First-principles data

CrN4Ti3 (Pmmm), neutral Cr antisite on the Ti site (Cr_Ti) (site 1 of 2), periodic cell with 32 atoms; PBEsol+DMFT; long-time d-shell moment in the paramagnet (maximum over sites) 2.192 Bohr magnetons; largest instantaneous d-shell magnetic moment 2.634 Bohr magnetons
CoRh, slab model of the (110) surface, approx. thickness: 9 Å, orientation: {100} (parent cubic basis), substitution: Nb for outermost Co; DFT (r2SCAN); DOS near EF (about ±0.2 eV) 0.948 states/eV per atom; DOS spin polarization near EF -33.95 %; maximum atom-resolved spin moment 2.168 Bohr magnetons
Al7As2P4Sb (R3m), neutral P vacancy (V_P) (site 3 of 4), periodic cell with 56 atoms; DFT-LDA; theoretical E_LUMO − E_HOMO 0.000 eV
antifluorite GeMg2 (Fm-3m), (110)-oriented surface, 11.2 Å thick; DFT-LDA; conduction band minimum below the vacuum level 3.99 eV